First-principles data

Cu<sub>2</sub>HgRuSe<sub>4</sub> [P2/m]; r2SCAN+rVV10; formation energy from the elements -0.18 eV atom⁻¹
Mg<sub>3</sub>TiSe<sub>5</sub> [P2<sub>1</sub>/m]; r2SCAN+rVV10; formation energy from the elements -1.39 eV atom⁻¹
Ti<sub>2</sub>Zn<sub>3</sub>Si [P-1]; r²SCAN; formation energy from the elements -0.38 eV atom⁻¹
Cu<sub>4</sub>AlP<sub>2</sub> [P3m1]; r2SCAN+rVV10; formation energy from the elements 0.02 eV atom⁻¹
Gd<sub>3</sub>O<sub>4</sub> [P-3m1]; r²SCAN; formation energy from the elements -3.51 eV atom⁻¹
CuZnCoFeS<sub>4</sub> [P2]; r2SCAN+rVV10; formation energy from the elements -0.62 eV atom⁻¹
ScInN<sub>2</sub> [P4/mmm]; r²SCAN; formation energy from the elements -0.99 eV atom⁻¹
Na<sub>4</sub>Li<sub>5</sub>Cu<sub>5</sub>SiTe<sub>9</sub> [C222<sub>1</sub>]; HSEsol; formation energy from the elements -0.68 eV atom⁻¹
G-phase MnAl<sub>12</sub>; r²SCAN; formation energy from the elements -0.07 eV atom⁻¹
NiAuTe [C2/m], no spin; r2SCAN+rVV10; formation energy from the elements -0.11 eV atom⁻¹
ruthenium trioxide (RuO<sub>3</sub>) [P2<sub>1</sub>/c]; HSE06+D3; formation energy from the elements -0.43 eV atom⁻¹
Zn<sub>2</sub>OS [P2<sub>1</sub>]; r2SCAN+rVV10; formation energy from the elements -1.27 eV atom⁻¹